Simulation summary

Formula; Case; Functional; Remark; Result
amorphous In-Ga-Zn oxide (In:Ga:Zn = 1:4:1); "O atom (bonded to 3 Ga; 2.80 Å from the defect) at interstitial H (charge -1; as a hydroxyl; nearest metals Ga at 2.3 Å, Ga at 2.5 Å, Ga at 2.5 Å, Ga at 2.6 Å and Ga at 2.7 Å)"; DFT-r2SCAN; "such values missed their lab check; a learned potential made the glass; it may ionize in a larger cell; metals trap two of the electrons, and in HSE06 such forms are almost never as stable as charge +1"; "¹⁷O QCC (C_Q) 5.30 MHz; η_Q 0.26"
amorphous In-Ga-Zn-O (In:Ga:Zn = 2:1:3); "O atom (bonded to 1 In, 1 Ga and 2 Zn; 2.88 Å from the defect) at an O vacancy holding one H (charge +1; as H on metal; the missing O was bonded to 2 In and 1 Ga; nearest metals In at 2.1 Å, In at 2.3 Å, Ga at 2.7 Å, Zn at 3.0 Å and Ga at 3.2 Å)"; HSE06 on r²SCAN geometries; "such values missed their lab check; a learned potential made the glass; includes a lasting rearrangement of the glass; the sign means little, as η is near 1"; ¹⁷O QCC (C_Q) -3.42 MHz
non-crystalline In-Zn oxide of metal composition In:Zn = 1:3; "O atom (bonded to 1 In and 3 Zn; 2.98 Å from the defect) at interstitial H (charge -1; as a hydroxyl; nearest metals Zn at 2.4 Å, Zn at 2.4 Å, Zn at 2.7 Å, Zn at 2.8 Å and Zn at 2.9 Å)"; HSE06 on r²SCAN geometries; "such values missed their lab check; a learned potential made the glass; it may ionize in a larger cell; metals trap two of the electrons, and in HSE06 such forms are almost never as stable as charge +1; includes a lasting rearrangement of the glass"; ¹⁷O QCC (C_Q) -2.69 MHz
non-crystalline In-Zn oxide of metal composition In:Zn = 1:5; "O atom (bonded to 1 In and 3 Zn; 3.41 Å from the defect) at interstitial H (charge -1; as a hydroxyl; nearest metals Zn at 2.4 Å, Zn at 2.5 Å, Zn at 2.7 Å, Zn at 2.8 Å and Zn at 2.8 Å)"; HSE06 on r²SCAN geometries; "such values missed their lab check; a learned potential made the glass; it may ionize in a larger cell; metals trap two of the electrons, and in HSE06 such forms are almost never as stable as charge +1"; ¹⁷O QCC (C_Q) -2.09 MHz
amorphous In-Ga-Zn-O (In:Ga:Zn = 1:1:2); "O atom (bonded to 2 In and 1 Ga; 3.68 Å from the defect) at interstitial H (charge +1; as a hydroxyl; nearest metals Zn at 2.4 Å, In at 2.6 Å, In at 2.7 Å, Zn at 2.9 Å and Zn at 3.0 Å)"; HSE06 on r²SCAN geometries; "such values missed their lab check; a learned potential made the glass; the sign means little, as η is near 1"; ¹⁷O QCC (C_Q) 4.16 MHz
non-crystalline In-Zn oxide of metal composition In:Zn = 5:1; "O atom (bonded to 3 In and 1 Zn; 3.74 Å from the defect) at interstitial H (charge -1; as H on metal; nearest metals In at 1.8 Å, Zn at 1.9 Å, In at 2.8 Å, Zn at 2.9 Å and In at 2.9 Å)"; LAK on r²SCAN geometries; "such values missed their lab check; a learned potential made the glass; usually not the lowest form at this charge"; ¹⁷O QCC (C_Q) -1.61 MHz
non-crystalline In-Ga oxide of metal composition In:Ga = 1:1; O atom (bonded to 2 In and 1 Ga at 1.82 to 2.11 Å), quenched sample no. 7, free of defects; LAK on r²SCAN geometries; "such values missed their lab check; a learned potential made the glass"; ¹⁷O QCC (C_Q) 5.24 MHz
amorphous In-Ga-Zn-O (In:Ga:Zn = 2:1:2); "O atom (bonded to 1 In and 3 Zn; 3.47 Å from the defect) at an O vacancy (charge 0; the missing O was bonded to 1 In, 1 Ga and 1 Zn; nearest metals Ga at 1.7 Å, Zn at 1.8 Å, Zn at 2.6 Å, In at 2.9 Å and Ga at 3.7 Å)"; LAK on r²SCAN geometries; "such values missed their lab check; a learned potential made the glass"; ¹⁷O QCC (C_Q) -2.09 MHz
non-crystalline In-Zn oxide of metal composition In:Zn = 1:1; "O atom (bonded to 3 In and 1 Zn; 3.29 Å from the defect) at interstitial H (charge +1; as a hydroxyl; nearest metals Zn at 2.5 Å, Zn at 2.5 Å, In at 2.6 Å, Zn at 2.9 Å and Zn at 2.9 Å)"; DFT-r2SCAN; "such values missed their lab check; a learned potential made the glass"; "¹⁷O QCC (C_Q) 2.11 MHz; η_Q 0.75"
non-crystalline In-Ga oxide of metal composition In:Ga = 1:5; "O atom (bonded to 2 In and 1 Ga; 3.78 Å from the defect) at interstitial H (charge -1; as H on metal; nearest metals Ga at 1.5 Å, Ga at 2.2 Å, Ga at 2.6 Å, Ga at 3.2 Å and Ga at 3.3 Å)"; DFT-r2SCAN; "such values missed their lab check; a learned potential made the glass; usually not the lowest form at this charge"; "¹⁷O QCC (C_Q) 5.74 MHz; η_Q 0.44"
non-crystalline In-Ga oxide of metal composition In:Ga = 2:1; "O atom (bonded to 4 In; 2.63 Å from the defect) at an O vacancy holding one H (charge -1; as H on metal; the missing O was bonded to 4 In; nearest metals In at 2.1 Å, In at 2.2 Å, In at 2.3 Å, In at 2.4 Å and Ga at 2.7 Å)"; HSE06 on r²SCAN geometries; "such values missed their lab check; a learned potential made the glass; it may ionize in a larger cell; metals trap two of the electrons, and in HSE06 such forms are almost never as stable as charge +1"; ¹⁷O QCC (C_Q) 2.85 MHz
amorphous In-Ga-Zn-O (In:Ga:Zn = 1:2:1); "O atom (bonded to 1 In and 2 Ga; 2.97 Å from the defect) at an O vacancy (charge 0; the missing O was bonded to 1 In, 1 Ga and 1 Zn; nearest metals Ga at 1.7 Å, Zn at 1.7 Å, In at 2.9 Å, Ga at 3.1 Å and Ga at 3.2 Å)"; LAK on r²SCAN geometries; "such values missed their lab check; a learned potential made the glass; includes a lasting rearrangement of the glass"; ¹⁷O QCC (C_Q) 5.51 MHz
non-crystalline Ga-Zn oxide of metal composition Ga:Zn = 2:1; "O atom (bonded to 1 Ga and 2 Zn; 2.83 Å from the defect) at an O vacancy (charge +2; the missing O was bonded to 2 Ga and 1 Zn; nearest metals Zn at 1.9 Å, Ga at 1.9 Å, Ga at 3.0 Å, Zn at 3.3 Å and Ga at 3.5 Å)"; LAK on r²SCAN geometries; "such values missed their lab check; a learned potential made the glass"; ¹⁷O QCC (C_Q) 5.16 MHz
amorphous Ga-Zn oxide (Ga:Zn = 1:2); "O atom (bonded to 1 Ga and 3 Zn; to 1 Ga and 2 Zn without the defect; 3.88 Å from the defect) at interstitial H (charge -1; as H on metal; nearest metals Ga at 1.6 Å, Zn at 1.7 Å, Zn at 2.8 Å, Ga at 3.1 Å and Zn at 3.4 Å)"; DFT-r2SCAN; "such values missed their lab check; a learned potential made the glass; usually not the lowest form at this charge; includes a lasting rearrangement of the glass"; "¹⁷O QCC (C_Q) -3.82 MHz; η_Q 0.47"
non-crystalline Ga-Zn oxide of metal composition Ga:Zn = 1:1; O atom (bonded to 1 Ga and 2 Zn at 1.84 to 1.92 Å), quenched sample no. 6, free of defects; r²SCAN with semicore states; "such values missed their lab check; a learned potential made the glass"; ¹⁷O QCC (C_Q) 5.03 MHz
non-crystalline In-Zn oxide of metal composition In:Zn = 2:1; "O atom (bonded to 1 In and 3 Zn; 3.65 Å from the defect) at two interstitial H from a split H2 (charge 0; as one H on metal and a hydroxyl; the metals nearest to either H are Zn at 1.8 Å, In at 2.0 Å, Zn at 2.5 Å, In at 2.6 Å and In at 2.6 Å)"; DFT-r2SCAN; "such values missed their lab check; a learned potential made the glass"; "¹⁷O QCC (C_Q) 2.10 MHz; η_Q 0.45"